MgFeAs (Pnma, No. 62) / DFT-r2SCAN / crystal density 5.33 g/cm^3 / atomization energy per atom 3.43 eV per atom / density of states at the Fermi level 0.387 per eV per atom
Ra2ZnWO6 (P63mc) / DFT-r2SCAN / theoretical energy gap 3.66 eV
Na2Cr3Si2O8 (I4, No. 79) / r2SCAN+U / cell volume per atom 12.2 Å3/atom
K5NaP2 (P-6m2, No. 187) / DFT-r2SCAN / crystal density 1.78 g/cm^3 / energy above the convex hull of competing phases 16 meV atom⁻¹ / atomization energy per atom 1.88 eV per atom